Computed values

- Cu_Al at the Σ5(310)[001] STGB in NiAl (CsCl structure), solute coverage 3.86 atoms/nm²: r2SCAN + Landauer transport (remark: this method missed its lab check on pure metals' clean boundaries; may not be converged) segregation-induced change in GB specific resistance -0.021 fΩ m², resistance-area product 0.554 fΩ m², mean probability of electron backscattering at the interface 35.6 %, G/A (Landauer) 0.6438 ×10¹⁵ S/m²
- F in fcc Rh (at the Σ3 (112)[1-10] STGB), solute in place of Rh, solute density per area 2.83 nm⁻²: LAK + Landauer transport (remark: the same calculation in r2SCAN missed its lab check on pure metals' clean boundaries; may not be converged) segregation-induced change in GB specific resistance 0.123 fΩ m², resistance-area product 0.470 fΩ m², mean probability of electron backscattering at the interface 52.3 %, G/A (Landauer) 1.112 ×10¹⁵ S/m²
- Si substituting for Sc at the Σ5 (310)[001] symmetric tilt grain boundary in L12 Al3Sc, solute coverage 1.89 atoms/nm²: PBEsol + Landauer transport (remark: the same calculation in r2SCAN missed its lab check on pure metals' clean boundaries; the solute changed the boundary's structure; may not be converged) segregation-induced change in GB specific resistance 0.050 fΩ m², resistance-area product 1.81 fΩ m², mean probability of electron backscattering at the interface 51.3 %, G/A (Landauer) 0.2830 ×10¹⁵ S/m²
- Ti at the Σ11 (113)[1-10] symmetric tilt grain boundary in fcc Ir, solute in place of Ir, solute density per area 1.17 nm⁻²: PBEsol + Landauer transport (remark: the same calculation in r2SCAN missed its lab check on pure metals' clean boundaries; the solute hardly binds there; the solute's site lies off the boundary plane; may not be converged) segregation-induced change in GB specific resistance 0.081 fΩ m², resistance-area product 0.360 fΩ m², mean probability of electron backscattering at the interface 42.5 %, G/A (Landauer) 1.180 ×10¹⁵ S/m²